Calculated properties

Compound & Symmetry & Theory & Average nearest-neighbor distance at the 7-coordinate Ti site [Å] \\
\hline
monoclinic ordered Hf₀.₅Ti₀.₅O₂ & Pm, monoclinic & DFT (PBEsol) & 2.056 \\